{"formula": "monoclinic ZnCa₂NSb", "sg": "P2₁/m, No. 11", "xc": "DFT (PBEsol)", "density [g/cm³]": 4.385, "mean distance to the nearest neighbour [Å]": 2.231, "lattice constant a [Å]": 6.852, "lattice constant b [Å]": 3.993, "lattice constant c [Å]": 8.185, "β of the conventional cell [°]": 108.0}
{"formula": "cubic Zn₇Ru", "sg": "Fm3̄m, No. 225", "xc": "PET-OMat-S (machine-learned potential)", "energy of formation [eV per atom]": -0.1}